Crystal & lab value & Theory & Remark & Result \\
\hline
LaAl0.25Y0.75O3/La0.5Bi0.5InO3 on La0.5Bi0.5InO3(001) & - & a dielectric-dependent hybrid with spin–orbit coupling & this method failed a lab check: barrier for electrons & conduction band offset ΔE$_{c}$ (positive if lower in LaAl$_{0.25}$Y$_{0.75}$O$_{3}$) -2.008 eV \\
Ba0.5Sr0.5TiO3/CaZrO3 on CaZrO3(001) & - & a dielectric-dependent hybrid with spin–orbit coupling & this method failed a lab check: barrier for electrons & conduction band offset ΔE$_{c}$ (positive if lower in Ba$_{0.5}$Sr$_{0.5}$TiO$_{3}$) 2.138 eV \\
AlAs0.0625P0.9375/GaP on Al0.8125Ga0.1875P(110) & - & HSE06 with spin–orbit coupling & - & conduction band offset ΔE$_{c}$ (positive if lower in AlAs$_{0.0625}$P$_{0.9375}$) 0.578 eV; valence band offset ΔE$_{v}$ (positive if lower in GaP) -0.545 eV; computed energy gap of AlAs$_{0.0625}$P$_{0.9375}$ 2.173 eV; computed energy gap of GaP 2.205 eV \\
InAs/InP heterojunction on a (001) GaAs$_{0.3125}$Sb$_{0.6875}$ substrate & the interface of InP with InAs: conduction band offset = 0.5 eV (InP's edge is the higher) & HSE06 with spin–orbit coupling & - & conduction band offset ΔE$_{c}$ (positive if lower in InAs) 0.480 eV; valence band offset ΔE$_{v}$ (positive if lower in InP) 0.441 eV; computed energy gap of InAs 0.317 eV; computed energy gap of InP 1.238 eV \\